Simulation summary

| Formula | Case | Theory | Remark | Result |
|---|---|---|---|---|
| hydroxylated monoclinic HfO2(-111), with 2.3 terminal OH and 2.3 bridging OH per nm² | band of the skeletal bend at C bonded to C and two O (mixed with the skeletal bend at C bonded to C and three F; one mode per cell) at the reacting site after the step OH* + CF3COOH → O2CCF3* + H2O, 1.3 nm² cell | rev-vdW-DF2 | not checked against measurements; the product may have lower forms | IR band intensity per simulation cell (electric field along the surface normal) 1.2 km/mol |
| polar orthorhombic (Pca21) HfO2 with Ca on 3.12% of the cation sites and W on 3.12% of the cation sites | stress-free, one quasi-random Hf30CaWO64 cell | r2SCAN+rVV10 | - | Q_Bader(Ca), mean 1.58 e; Q_Bader(Hf), mean 2.73 e; Q_Bader(W), mean 3.14 e; Q_Bader(O), mean -1.35 e |
| adsorbed SiH2Cl2 on NiSi(111) (mixed Ni/Si termination, Ni precoverage 7.8 nm⁻²) | cell cross-section 1.16 nm^2 | optB88-vdW//rev-vdW-DF2 | the same calculation in rev-vdW-DF2 missed its lab check on clean surfaces; a pose with a barely broken bond is lower; an adsorbed state may be short-lived; it may split as it lands | adsorption energy E_ads (negative = bound) -1.70 eV |
| pristine β-Si3N4(0001) | C atom (in C8H12Pt; bonded to H and 2 C, and to N of the surface) of reacted Pt(MeCp)Me3 (split into C9H15Pt (on N and Si) and H (on N)), coverage 0.67 × 10¹⁴ cm⁻² | r2SCAN+rVV10 | the surface is metastable, as it has a lower form; other products may be lower | r(C-H) 1.10 Å; min. C-C bond distance 1.51 Å; length of the longest carbon–carbon bond 1.56 Å; C–N bond length to the surface 1.48 Å; z coordinate relative to the highest non-hydrogen atom of the slab without adsorbate 1.1 Å |